DFT results

r2SCAN gives a neutral vacancy on the nitrogen sublattice (site 1 of 6) in triclinic Hf₃Zr₄CN₆ (space group P1, No. 1) (28-site supercell) a DOS within ~0.4 eV of EF of 0.304 states/eV per atom.
PBEsol predicts that palladium incorporated on the tin sublattice in NiAs-type SnCu (x_Pd = 25%) has a DOS within ~0.4 eV of EF of 0.444 states/eV per atom.
BLYP gives Tl substituting for Al in MnAl12 (space group Im-3) (4.17% Tl) a DOS within ~0.4 eV of EF of 0.360 states/eV per atom.
OFR2 predicts that monoclinic Sn₂Te₃ (space group C2/m, No. 12) has a DOS within ~0.4 eV of EF of 0.500 states/eV per atom.
optB88-vdW predicts that a neutral vacancy on the tantalum sublattice (site 1 of 2) in rhombohedral Ta₃V₂C₅ (space group R-3m, No. 166) (40-site supercell) has a DOS within ~0.4 eV of EF of 0.365 states/eV per atom.
HSE12s predicts that tetragonal MgTiCu₄In₂ (space group P4/mmm, No. 123) has a DOS within ~0.4 eV of EF of 0.294 states/eV per atom.
PBEsol gives a neutral carbon interstitial in tetragonal W₃MoCu₂Al₁₀ (space group P4/mmm, No. 123) (32-site supercell) a DOS within ~0.4 eV of EF of 0.252 states/eV per atom.
TM gives Sn5GeSi6C4 (space group Fmm2) a DOS within ~0.4 eV of EF of 0.205 states/eV per atom.
optB86b-vdW predicts that WRh3 (space group P63/mmc) has a DOS within ~0.4 eV of EF of 0.715 states/eV per atom.
r2SCAN gives triclinic Ba₂Ca₄AlPb (space group P-1, No. 2) a DOS within ~0.4 eV of EF of 0.716 states/eV per atom and a ΔH_mix relative to BaCa₂Al (Cmcm) and BaCa₂Pb (Cmcm) of 1.483 meV per atom.
GAM gives a nanosheet of Hf₃SnSe₆Te₂ a DOS within ~0.4 eV of EF of 0.171 states/eV per atom.
rVV10 gives hexagonal Pt₆Pd₂Cu (space group P-6m2, No. 187) a DOS within ~0.4 eV of EF of 1.433 states/eV per atom.
r2SCAN-L predicts that Pt2Pd4GeSi2 (space group P1) has a DOS within ~0.4 eV of EF of 0.225 states/eV per atom.
AM05 gives trigonal Fe₅Sn (space group P-3m1, No. 164) a DOS within ~0.4 eV of EF of 0.785 states/eV per atom, a spin polarisation near the Fermi level of -22.49 % and a largest single-site spin moment (m_max) of 2.445 μ_B.
HSEsol predicts that aluminum incorporated on the platinum sublattice in hexagonal YPt₂Ge (space group P6₃/mmc, No. 194) (1 out of 16) has a DOS within ~0.4 eV of EF of 0.278 states/eV per atom.
AM05 predicts that copper incorporated on the magnesium sublattice (10-fold site) in orthorhombic Mg₅YPt (space group Cmcm, No. 63) (1 out of 30) has a DOS within ~0.4 eV of EF of 0.481 states/eV per atom.
HSE12s predicts that a neutral N interstitial in Hf3Co2Zn3 (space group P31m) (24-atom cell) has a DOS within ~0.4 eV of EF of 0.442 states/eV per atom.
r2SCAN gives Hf4Zr10Ta2ON15 (space group P1) a DOS within ~0.4 eV of EF of 0.275 states/eV per atom.
HSE06 predicts that SrMg2AuGa (space group I4mm) has a DOS within ~0.4 eV of EF of 0.510 states/eV per atom.
rVV10 gives monoclinic HfSnS₃Te (space group Cm, No. 8) a DOS within ~0.4 eV of EF of 0.167 states/eV per atom.
HSE06 gives triclinic Sr₃Pt₄Ga₇ (space group P-1, No. 2) a DOS within ~0.4 eV of EF of 0.344 states/eV per atom.
EV93 predicts that Ru substituting for Fe (site 3 of 3) in Fe3PdNi4 (space group Pmma) (1 in 12) has a DOS within ~0.4 eV of EF of 0.830 states/eV per atom, a spin polarisation near the Fermi level of -51.73 %, a M_tot per cell of 44.14 μ_B and a largest single-site spin moment (m_max) of 2.942 μ_B.
HSE12s gives a neutral Ir vacancy (site 2 of 3) in V2Ru3Ir3 (space group Pm) (32-atom cell) a DOS within ~0.4 eV of EF of 0.676 states/eV per atom.
PBEsol predicts that Ti4Ni2O (space group Fd-3m) has a DOS within ~0.4 eV of EF of 1.094 states/eV per atom, a spin polarisation near the Fermi level of 1.64 % and a largest single-site spin moment (m_max) of 0.052 μ_B.